First-principles data

Task: estimate the PBEsol on HSE06 geometries result for a substitutional Ag impurity at the Al site in aluminium nitride (charge 0, spin 1, about C1 symmetry).
Answer: net spin on all the Ag atoms 0.47 electrons, net spin on all the Al atoms 0.07 electrons and net spin on all the N atoms 1.46 electrons

Q: What does DD-PBE0 on HSE06 geometries give for Ag on Zn's site next to N on O's site in wurtzite ZnO (P63mc) (charge +2, spin 1, about Cs symmetry)?
A: The net spin on all the Ag atoms is 0.14 electrons, the net spin on all the N atoms is 1.12 electrons, the net spin on all the O atoms is 0.62 electrons and the net spin on all the Zn atoms is 0.12 electrons.